Simulation summary

- Pt2W (Cmcm, No. 63), (001) face, 9.0 Å thick: HSE06 density of states within about 0.2 eV of the Fermi level 0.400 states/eV per atom